DFT results

- Ga3AlP4 (P-43m, #215), B_i center, ordered alloy, chemical potentials referenced to the elemental phases: rev-vdW-DF2 with HSE06 band edges (remark: a lower state may be missing; not checked against measurements) defect formation energy with EF halfway between the VBM and CBM 3.90 eV, most stable charge state with the Fermi level at midgap 1 e
- zircon (ZrSiO4), Zr-site vanadium, atoms exchanged with reservoirs of the pure elements: rev-vdW-DF2 with HSE06 band edges (remark: not checked against measurements) defect formation energy with EF halfway between the VBM and CBM 5.39 eV, most stable charge state with the Fermi level at midgap 0.00 e
- rhombohedral BaTiO3, Ca_Ba center, atoms exchanged with reservoirs of the pure elements: HSE06 (remark: not checked against measurements) defect formation energy with EF halfway between the VBM and CBM 0.28 eV, most stable charge state with the Fermi level at midgap 0.00 e, ΔEf(q = +2) with the Fermi energy at the VBM -1.37 eV, ΔEf(q = 0) with the Fermi energy at the VBM 0.28 eV
- Al8SbAs7 (F-43m, #216), Ir_Al center, ordered alloy, 16e Wyckoff site, As3Sb1 coordination, average bond length 2.49 Å, chemical potentials of the pure elements: rev-vdW-DF2 with HSE06 band edges (remark: not checked against measurements) defect formation energy with EF halfway between the VBM and CBM 2.59 eV, most stable charge state with the Fermi level at midgap 0.00 e
- InAl3P4 (P-43m, #215), Ru_i center, ordered alloy, chemical potentials referenced to the elemental phases: rev-vdW-DF2 with HSE06 band edges (remark: a lower state may be missing; not checked against measurements) defect formation energy with EF halfway between the VBM and CBM 2.64 eV, most stable charge state with the Fermi level at midgap 1 e
- ferroelectric LiTaO3 (R3c, #161), Be_Li center, atoms exchanged with reservoirs of the pure elements: HSE06 (remark: a lower state may be missing; not checked against measurements) defect formation energy with EF halfway between the VBM and CBM -0.45 eV, most stable charge state with the Fermi level at midgap 1 e, ΔEf(q = +1) with the Fermi energy at the VBM -3.16 eV
- α-quartz GeO2, Ag_Ge center, atoms exchanged with reservoirs of the pure elements: HSE06 (remark: not checked against measurements) defect formation energy with EF halfway between the VBM and CBM 9.07 eV, most stable charge state with the Fermi level at midgap -1 e, ΔEf(q = +1) with the Fermi energy at the VBM 7.15 eV, ΔEf(q = -1) with the Fermi energy at the VBM 11.86 eV, ΔEf(q = -2) with the Fermi energy at the VBM 16.11 eV, ΔEf(q = -3) with the Fermi energy at the VBM 21.25 eV
- cubic La2O3 (Ia-3), interstitial P, with the pure elements as reservoirs: rev-vdW-DF2 with HSE06 band edges (remark: a lower state may be missing; not checked against measurements) defect formation energy with EF halfway between the VBM and CBM 0.99 eV, most stable charge state with the Fermi level at midgap 3 e
- zinc-blende BP, Ar_i center, atoms exchanged with reservoirs of the pure elements: r2SCAN with HSE06 band edges (remark: a lower state may be missing; not checked against measurements) defect formation energy with EF halfway between the VBM and CBM 12.62 eV, most stable charge state with the Fermi level at midgap 0.00 e
- tetragonal PbTiO3, Cd_Pb center, atoms exchanged with reservoirs of the pure elements: HSE06 (remark: not checked against measurements) defect formation energy with EF halfway between the VBM and CBM 0.51 eV, most stable charge state with the Fermi level at midgap 0.00 e, ΔEf(q = 0) with the Fermi energy at the VBM 0.51 eV
- YAl3N4 (Cm, #8), Br_N center, ordered compound, not a random alloy, Wyckoff site 2a, 4 × Al at d_avg = 2.02 Å, Δμi = 0 for every element i (relative to the pure element): r2SCAN with HSE06 band edges (remark: a lower state may be missing; not converged with the cell's size; not checked against measurements) defect formation energy with EF halfway between the VBM and CBM 0.23 eV, most stable charge state with the Fermi level at midgap 2 e
- rhombohedral Bi2Te3 (R-3m, #166), W_Bi center, atoms exchanged with reservoirs of the pure elements: r2SCAN+rVV10 with HSE06 band edges (remark: not checked against measurements) defect formation energy with EF halfway between the VBM and CBM 2.09 eV, most stable charge state with the Fermi level at midgap 0.00 e